DFT results

alpha-dysprosium(III) sulfide, (101)-oriented surface; r2SCAN; surface energy 0.81 J/m²